{"compound": "ZrPd2Si3", "space_group": "I4/mmm, #139", "method": "optPBE-vdW", "density of states within about 0.4 eV of the Fermi level [states/eV per atom]": 0.362}
{"compound": "AuAsO4", "space_group": "C2/c, #15", "method": "PBEsol", "volume [Å³ per atom]": 15.7}
{"compound": "MgTi3C", "space_group": "Pm-3m, #221", "method": "HSE06", "computed band gap [eV]": 0.00}
{"compound": "TiPdSi", "space_group": "Pnma, #62", "method": "HSE06", "volume [Å³ per atom]": 14.6}
{"compound": "HfPdPb", "space_group": "F-43m, #216", "method": "LDA", "hole mass (harmonic mean over directions) [m_e]": 0.429, "shear modulus (Hill average) [GPa]": 56.75, "Young's modulus (Hill average) [GPa]": 149.6, "elastic constant C11 [GPa]": 199.6, "elastic constant C12 [GPa]": 106.0}
{"compound": "Co4AgPd", "space_group": "P4/mmm, #123", "method": "PBEsol+SOC", "density of states within about 0.2 eV of the Fermi level [states/eV per atom]": 0.950, "largest spin moment on one atom [μB]": 1.752, "largest orbital moment on one atom, in size [μB]": 0.081}
{"compound": "TaNi6Sb", "space_group": "P4/mmm, #123", "method": "WC", "remark": "doubtful: it includes the strain energy of another functional's geometry", "formation energy [eV per atom]": -0.23}
{"compound": "Au4CoSn2S7", "space_group": "C2, #5", "method": "MACE-MPA-0 (machine-learned potential)", "remark": "not the ground state", "volume [Å³ per atom]": 25.4}